First-principles data

NaZnP [P-6m2, no. 187]; MS1; hole mass (harmonic mean over directions) 0.268 m_e
Sc2InAlN4 [C2/m, no. 12], uniaxial strain ε = -0.8% along [100]; r2SCAN meta-GGA (remark: without LO-TO splitting); highest zone-center phonon frequency 671 cm-1